{"compound": "trigonal V₈Ga₂C₃N₃", "space_group": "P-3m1", "method": "r²SCAN", "DOS at the Fermi level [per eV per atom]": 0.47}
{"compound": "orthorhombic Y-Ni-In compound YNi₂In₅", "space_group": "Immm", "method": "r²SCAN", "DOS at the Fermi level [per eV per atom]": 0.35}
{"compound": "tetragonal Y-Ni-Cu-Al compound Y₂Ni₃CuAl₄", "space_group": "P-4m2", "method": "r²SCAN", "DOS at the Fermi level [per eV per atom]": 0.69}
{"compound": "Sc2Rh2Zn", "space_group": "C2/c", "method": "r²SCAN", "DOS at the Fermi level [per eV per atom]": 0.54}
{"compound": "Sc5Re24", "space_group": "I-43m", "method": "r²SCAN", "DOS at the Fermi level [per eV per atom]": 0.46}
{"compound": "orthorhombic Mg-Ag-Cd compound MgAgCd₂", "space_group": "Pmmn", "method": "r²SCAN", "DOS at the Fermi level [per eV per atom]": 0.26}
{"compound": "YFe4Ga8", "space_group": "I4/mmm", "method": "r²SCAN", "DOS at the Fermi level [per eV per atom]": 0.40}
{"compound": "tetragonal magnesium palladium phosphide (Mg₂Pd₈P)", "space_group": "P4/mmm", "method": "r²SCAN", "DOS at the Fermi level [per eV per atom]": 0.44}
{"compound": "trigonal Cr-Mn-Fe compound CrMnFe", "space_group": "P-3m1", "method": "r²SCAN", "DOS at the Fermi level [per eV per atom]": 0.97}
{"compound": "monoclinic scandium zirconium iron silicide (ScZrFeSi₂)", "space_group": "C2/m", "method": "r²SCAN", "DOS at the Fermi level [per eV per atom]": 0.42}
{"compound": "monoclinic PtAsP", "space_group": "P2₁/c", "method": "r²SCAN", "DOS at the Fermi level [per eV per atom]": 0.038}
{"compound": "tetragonal Nb-Mo-Mn compound Nb₄MoMn", "space_group": "P4/mmm", "method": "r²SCAN", "DOS at the Fermi level [per eV per atom]": 0.59}
{"compound": "orthorhombic Ir-Cu-Al compound Ir₂CuAl₈", "space_group": "Immm", "method": "r²SCAN", "DOS at the Fermi level [per eV per atom]": 0.18}
{"compound": "tetragonal Pt-Cu-Ga compound Pt₅Cu₄Ga", "space_group": "P4/mmm", "method": "r²SCAN", "DOS at the Fermi level [per eV per atom]": 0.47}
{"compound": "monoclinic W-Ni-Pt compound WNiPt₃", "space_group": "C2/c", "method": "r²SCAN", "DOS at the Fermi level [per eV per atom]": 0.78}
{"compound": "tetragonal La-Mg-Pt-In compound LaMg₂PtIn", "space_group": "I4mm", "method": "r²SCAN", "DOS at the Fermi level [per eV per atom]": 0.51}
{"compound": "monoclinic barium gallium antimonide (Ba₃Ga₂Sb₄)", "space_group": "C2/m", "method": "r2SCAN+rVV10", "DOS at the Fermi level [per eV per atom]": 0.15}
{"compound": "orthorhombic Lu-Pd-Ga compound Lu₃Pd₂Ga₉", "space_group": "Immm", "method": "r²SCAN", "DOS at the Fermi level [per eV per atom]": 0.16}
{"compound": "EuSnBr4", "space_group": "R-3m", "method": "r2SCAN+rVV10", "DOS at the Fermi level [per eV per atom]": 0.17}
{"compound": "tetragonal Ca-Ag-Sn compound Ca₂AgSn₂", "space_group": "P4/mbm", "method": "r²SCAN", "DOS at the Fermi level [per eV per atom]": 0.33}
{"compound": "orthorhombic Y-Pd-Al compound Y₆Pd₂Al", "space_group": "Immm", "method": "r²SCAN", "DOS at the Fermi level [per eV per atom]": 0.72}
{"compound": "cubic Ba-Ir-In compound Ba₃Ir₄In₄", "space_group": "I-43m", "method": "r²SCAN", "DOS at the Fermi level [per eV per atom]": 0.90}
{"compound": "Ni2N", "space_group": "P4/mmm", "method": "r²SCAN", "DOS at the Fermi level [per eV per atom]": 0.66}
{"compound": "tetragonal lanthanum osmium boride (LaOs₄B₄)", "space_group": "P4₂/n", "method": "r²SCAN", "DOS at the Fermi level [per eV per atom]": 0.68}
{"compound": "Zr3Rh2PdIn2Al", "space_group": "Amm2", "method": "r²SCAN", "DOS at the Fermi level [per eV per atom]": 0.47}
{"compound": "orthorhombic dysprosium palladium germanide (Dy₂PdGe₆)", "space_group": "Cmce", "method": "r²SCAN", "DOS at the Fermi level [per eV per atom]": 0.18}
{"compound": "monoclinic Y₆PdSe₂S₃", "space_group": "C2/m", "method": "r²SCAN", "DOS at the Fermi level [per eV per atom]": 0.46}
{"compound": "tetragonal tungsten aluminum silicide (W₂AlSi)", "space_group": "P4mm", "method": "r²SCAN", "DOS at the Fermi level [per eV per atom]": 0.27}
{"compound": "BaSrMg2Sn2", "space_group": "P-3m1", "method": "r²SCAN", "DOS at the Fermi level [per eV per atom]": 0.099}
{"compound": "PtCuZn6", "space_group": "R-3m", "method": "r²SCAN", "DOS at the Fermi level [per eV per atom]": 0.22}
{"compound": "Ir2WAl", "space_group": "P4/mmm", "method": "r²SCAN", "DOS at the Fermi level [per eV per atom]": 0.21}
{"compound": "Ag15InGa4", "space_group": "P4/mmm", "method": "r²SCAN", "DOS at the Fermi level [per eV per atom]": 0.29}